First-principles data

Within r²SCAN, the (110) surface of Sr4CaO5 (I4/m) (16.9 Å film) is found to have an ionization potential of 3.5 eV.

the (010) NbCrCa$_{2}$O$_{6}$ surface (P2$_{1}$/c) (11.0 Å thick) was studied in HSE12 (remark: not the ground state), where its ionization potential equals 6.4 eV.